DFT results

HfTi₅N₆ (100) (space group C2/m), 13.5 Å thick
functional: DFT-r2SCAN
work function φ: 3.06 eV

ordered Si₁.₅Ge₀.₅C (010) (space group Cc), 15.1 Å thick
functional: rSCAN
work function φ: 5.07 eV

gray antimony (Sb), (112̄0) slab, 10.8 Å thick
functional: DFT-PBEsol
work function φ: 4.42 eV
measured: Sb (rhombohedral, R-3m): work function = 4.55 eV

ScAl₂P₃ (112̄0) (space group P6̄m2), 7.3 Å thick
functional: DFT-PBEsol
work function φ: 4.62 eV

TaInSe₂ (112̄0) (space group P6̄m2), 8.5 Å thick
functional: DFT-PBE
work function φ: 4.27 eV

Ru₅Rh₂ (100) (space group C2/m), 8.8 Å thick
functional: r2SCAN+SOC
work function φ: 4.76 eV

TaSn₃Se₈ (space group P2/m), two-dimensional structure, layer number N = 1
functional: DFT-PBEsol
work function φ: 5.32 eV

AuCuSn₂ (010) (space group Imm2), 15.7 Å thick
functional: DFT (LDA)
work function φ: 4.73 eV

CoNiBr₄ (space group C2/m), two-dimensional structure, layer number N = 1
functional: rev-vdW-DF2
work function φ: 6.06 eV

In2Bi (space group P63/mmc), (11-20) surface, 11.0 Å film
functional: DFT-PBE
work function φ: 3.99 eV

ordered Hf₀.₅Ti₀.₅Si (100) (space group Pmn2₁), 5.5 Å thick
functional: RPBE
work function φ: 3.57 eV

RuCoSi₂ (001) (space group P2₁), 13.7 Å thick
functional: DFT-r2SCAN
remark: doubtful
work function φ: 4.47 eV